DFT results

According to DFT (r2SCAN), the (301) surface of LiFeO2 (Pnma) has a specific surface energy of 1.18 J m-2.
According to DFT (r2SCAN), BaPdSnSe4 (I4/mcm) has a net magnetic moment μ of 0.00 Bohr magnetons per atom.
At the DFT (r2SCAN) level, CuAl2VN4 (I-42m) shows a shear elastic modulus of 91 GPa and a Young's modulus E of 238 GPa.
At the r2SCAN+U level, Lu6FeV5O24 (I-4m2) shows an atomic volume of 12.7 Å^3/atom.
According to r2SCAN+rVV10, ordered InAs0.75P0.25 (Pmm2) has an E_f of -0.36 eV per atom.
At the DFT (r2SCAN) level, EuZr3C2N2 (R-3m) shows a calculated density of 7.36 g cm⁻³, an energy above the convex hull of competing phases of 11 meV/atom, an E_coh of 6.87 eV per atom and a density of states at the Fermi energy of 0.36 per eV per atom.
At the DFT (r2SCAN) level, the (100) facet of Sr2GaNbO6 (I4/m) (different surface termination) shows a specific surface energy of 1.35 J m-2.
At the DFT (r2SCAN) level, Hf9Pd4Au (P4/mmm) shows a net magnetic moment μ of 0.00 Bohr magnetons per atom.
According to DFT (r2SCAN), Cu2SiS3 (Imm2) has a calculated density of 4.00 g cm⁻³ and an E_coh of 4.08 eV per atom. Experiment gives Cu2SiS3 (hexagonal (wurtzite), P63mc) a density of 3.81 g/cm³ (experimental, not X-ray).
At the DFT (r2SCAN) level, Ba2MgS3 (Pnma) shows an E_f of -2.17 eV per atom.
At the DFT (r2SCAN) level, HfAs2O7 (C2) shows an atomic volume of 14.1 Å^3/atom.
At the hybrid DFT (HSE06) level, MnTi2O6 (Pnnm) shows a theoretical minimum direct band gap of 2.63 eV.
At the r2SCAN+U level, V3(PO4)2 (Cmce) shows a net magnetic moment μ of 0.00 Bohr magnetons per atom.
At the r2SCAN+U level, a neutral vacancy on the molybdenum sublattice in TaMoO4 (Cmmm) (Mo-rich growth conditions) shows a ΔEf of 3.56 eV.
According to r2SCAN+U, GdYBi22Cu8O48 (P1) has an atomic volume of 14.7 Å^3/atom.
According to hybrid DFT (HSE06), Cs2Mo6Se3S3 (P-3) has a theoretical bandgap of 0.56 eV.
At the DFT (r2SCAN) level, PaAlC2 (P3m1) shows an E_f of -0.18 eV per atom.
At the DFT (r2SCAN) level, Lu4Al2O9 (P21/c) shows a bulk modulus K of 151 GPa.
At the DFT (r2SCAN) level, the (001) surface of Ni4GeSi (P21/m) (no spin) shows a work function φ of 4.52 eV.
According to DFT (r2SCAN), Cs10Si4Te3 (P1) has an atomic volume of 48.1 Å^3/atom.
According to RPBE, the (001) surface of CrNi23Sn8 (Amm2) has a RPBE ΔE_ads(*C) of 1.71 eV, a RPBE ΔE_ads(*O) of -0.23 eV and a RPBE adsorption energy difference E_ads(C) − E_ads(O) of 1.93 eV.
According to r2SCAN+rVV10, Cu7S (P4/nmm) has a calculated density of 7.80 g cm⁻³, an energy above the convex hull of competing phases of 50 meV/atom, an E_coh of 4.02 eV per atom and a density of states at the Fermi energy of 0.47 per eV per atom.
According to r2SCAN+rVV10, HfZr3O (Pm-3m) has an E_f of -1.21 eV per atom.
At the DFT (r2SCAN) level, NaSr2SbO4 (Pmn21) shows a shear elastic modulus of 38 GPa and a Young's modulus E of 97 GPa.